Simulation summary

## monoclinic BiSbTe<sub>3</sub> (P2/m), Sc<sub>Sb</sub> center, alloy with an ordered atomic arrangement
HSE06 results
nearest-neighbour Sc–Te distance, charge state 0: 2.96 Å
scandium displacement from the lattice site in the 0 charge state: 0.18 Å